r2SCAN+rVV10 run on otherwise H-covered 4H-SiC(000-1) with bilayer steps, reaction SiH2(g) → SiH2* (addition to dangling bonds; the Si atom bridges the two sites) at an atom of a step's edge and a top atom bonded to it (bare Si and bare C), 2.62 nm² cell (remark: this method missed its lab check on barriers; no saddle was found) finished: ΔE‡ (from the start of the path) = 0.00 eV
transition-state theory on optB88-vdW//r2SCAN+rVV10 run on clean Co(0001) surface, reaction Ru(EtCp)2 → Ru(EtCp)* + EtCp* (Ru(EtCp)2 = bis(ethylcyclopentadienyl)ruthenium) at a full inhibitor layer of acetic acid (bound by AcOH → C2H3O2* + ½ H2; 6.8 per nm²), less one molecule per cell,, surface cell area 1.47 nm², p = 10 Pa (remark: not checked against measurements; from a constrained structure, not a true saddle; the inhibitors move aside, over an unknown barrier; with estimated vibrations) finished: log10(k/s⁻¹) from the adsorbed state at 250 °C = -30.7
ωB97M-V/SMD//B3LYP-D4 with 12 explicit outer waters plus a DLPNO-CCSD(T) correction found without them run on ionization of aqueous HCN to CN⁻ and H⁺, ligand, in any protonation state: cyanide (remark: the method's mean absolute error on like measurements is 1.0 log units) finished: acidity constant pK_a at 25 °C = 7.8
rev-vdW-DF2//r2SCAN+rVV10 run on β-Si3N4(0001) with 6.0 surface NH2 and 6.0 surface NH species per square nanometre, reaction N-H* + Hf(NMe2)4 → N-Hf(NMe2)3* + HNMe2 (first ligand exchange), in-plane supercell area 1.50 nm² (remark: r2SCAN+rVV10 missed its lab check on barriers) finished: ΔE‡ (from the adsorbed state) = 0.80 eV, ΔETS with reactants at infinite separation as reference = 0.04 eV, Ea,rev (from adsorbed products) = 0.52 eV, Ea,overall incl. desorption (largest energy increase from any state to a later one) = 0.80 eV
HSE run on In4AsP3 (P-43m), Ge on P's site, an ordered alloy finished: nearest-neighbour distance dNN of Ge (neighbour: In), charge 0 = 2.59 angstrom, off-center distance of the Ge dopant, charge state 0 = 0.07 angstrom
a collision-limit estimate on CCSD(T)//PBE0-D3(BJ) run on gas-phase reaction Hf(SiH3)(NMe2)3 → Hf(NMe2)3 + SiH3 (remark: not checked against measurements) finished: log10 of the upper-bound first-order rate constant (s⁻¹) in the high-pressure limit at 200 °C = -14.7, log10 of the upper-bound first-order rate constant (s⁻¹) in the high-pressure limit at 300 °C = -8.9, log10 of the upper-bound first-order rate constant (s⁻¹) in the high-pressure limit at 400 °C = -4.9
ωB97M-V//ωB97X-D3(BJ) run on gaseous CCl2I, name: dichloroiodomethyl radical (remark: not checked against measurements) finished: vertical ionisation energy (VIE) = 8.07 eV, vertical EA = 1.00 eV, adiabatic electron affinity EA_ad = 2.15 eV, anion VDE = 3.13 eV
r2SCAN with HSE06 band edges run on magnesium monoxide (MgO), vanadium at the magnesium position (remark: less sure for a partly filled d or f shell; an unsure finite-size correction; the host's gap may be too narrow; this method missed its lab check) finished: triple donor level (+3/+2) above Ev = 1.01 eV, triple donor level (+3/+2) below Ec = 5.53 eV
r2SCAN+rVV10 run on SrTiO3 with the perovskite structure, (110) film clamped to the lattice of LaNiO3, space group Imm2 (remark: not checked against measurements) finished: strain-induced energy change ΔE from the zero-stress state = 72.6 meV per formula unit, avg. in-plane stress (tensile +, compressive −) = -9.0 GPa, in-plane biaxial strain (tensile positive) = -2.35 %
r²SCAN run on indium monoarsenide (InAs) (F-43m), under uniaxial tension along [111], all other stress components relaxed finished: transverse strain ε⊥ orthogonal to [1-10] and the load under an applied tensile strain of 1% = -0.2 %, transverse strain ε⊥ orthogonal to [1-10] and the load under an applied tensile strain of 2.5% = -0.5 %, transverse strain ε⊥ orthogonal to [1-10] and the load under an applied tensile strain of 5% = -1.0 %, transverse strain ε⊥ orthogonal to [1-10] and the load under an applied tensile strain of 7.5% = -1.4 %, transverse strain ε⊥ orthogonal to [1-10] and the load under an applied tensile strain of 10% = -1.7 %, transverse strain ε⊥ orthogonal to [1-10] and the load under an applied tensile strain of 12.5% = -1.9 %
r²SCAN run on t-phase (P42/nmc) ZrO2 with Y and Si dopants on 6.25% and 3.12% of the cation sites and compensating vacancies on 1.56% of the O sublattice, fully relaxed, single Zr29Y2SiO63 SQS (remark: the same calculation in r2SCAN+rVV10 missed its lab check) finished: ΔE vs. Pca2_1 = -27.3 meV per formula unit
transition-state theory on ωB97M-V//r2SCAN+rVV10 run on amorphous HfO2 with 6.7 OH per nm², H2O adsorbed on a full inhibitor layer of (diethylamino)trimethylsilane (bound by SiMe3(NEt2) + H* → SiC3H9* + C4H11N; 2.5 per nm²), 1.19 nm² cell, gas at 10 Pa (remark: r2SCAN+rVV10 missed its lab check on layers' densities and losses; one patch of a glass that a learned potential made) finished: log10(equilibrium coverage) of the molecularly adsorbed species at 250 °C, as a fraction of sites and with reactions neglected = -4.9